Calculated properties

| Compound | Symmetry | Theory | Mean E_vac for a set of vacancies [eV] |
|---|---|---|---|
| Sc2Ir3Al9 | C2/c | r²SCAN | 2.29 |
| ScCu | Pnma | r²SCAN | 1.54 |
| tetragonal La4LiZn3 | I4/mmm, #139 | r²SCAN | 0.84 |
| Zr2ReAl3 | P63/mmc | r²SCAN | 2.74 |
| orthorhombic Ge2SmTh | Cmcm, #63 | GGA-PBEsol | 2.62 |
| hexagonal GeMn2 | P63/mmc, #194 | r²SCAN | 0.43 |
| TiV2Tc2 | R-3m | r²SCAN | 3.46 |
| WRu2Os | Cmcm | r²SCAN | 3.09 |
| orthorhombic CuNi2Sc2Sn3Zr | Imm2, #44 | r²SCAN | 2.47 |
| monoclinic AlSiY2 | P21/m, #11 | r²SCAN | 2.35 |
| tetragonal HfSbY | P4/nmm, #129 | r²SCAN | 2.03 |
| hexagonal SiSrZn | P63/mmc, #194 | r²SCAN | 1.90 |
| Sc2ZrCo3Si3 | Pnma | r²SCAN | 2.51 |
| orthorhombic AlFeHf | Imma, #74 | r²SCAN | 2.68 |
| hexagonal Al3FeZr2 | P63/mmc, #194 | r²SCAN | 2.27 |
| orthorhombic Ge3Hf2Zr | Pnma, #62 | r²SCAN | 1.72 |